Computed values

Pt4Te3I4 (P-1), (011) surface
functional: HSE06, as a correction to r2SCAN+rVV10
HSE06 E_vac − E_VBM at the most stable surface: 5.66 eV
depth of the HSE06 conduction band minimum below the vacuum level: 4.56 eV

Zn2GeSiN4 (P2_1)
functional: the study of doping limits (r2SCAN, against HSE06's band edges)
n-type Fermi-level pinning position below the conduction band edge: 0.56 eV
p-type Fermi-level pinning energy above the valence-band maximum: 1.46 eV
larger of the n-type and p-type doping limits: 1.46 eV

Ho4Te3S4 (C2/m)
functional: r2SCAN+rVV10
V/N: 27 Å³/atom

GaCd2AgTe2S2 (Cm)
functional: r2SCAN+rVV10
K0: 36 GPa

Sc2GeS (001) (I4_1/amd)
functional: r2SCAN+rVV10
E_surf: 1.0 J/m²

Sc2MgO4 (Fd-3m)
functional: DFT (r2SCAN)
electronic dielectric permittivity εel (r2SCAN meta-GGA): 3.71

PdMn8Sr8Na7H48 (P1)
functional: hybrid DFT (HSE06)
ΔHf: -0.3 eV/atom

BiSnZnSb (0001) (R3m)
functional: learned potential, on a structure that it relaxed and DFT didn't
CO adsorption energy from a machine learning potential (structure relaxed with that potential, not DFT): -0.10 eV
COOH adsorption energy from a machine learning potential (structure relaxed with that potential, not DFT): 0.60 eV
MLIP adsorption energy difference (CO minus COOH) on an MLIP-relaxed structure without DFT relaxation: -0.69 eV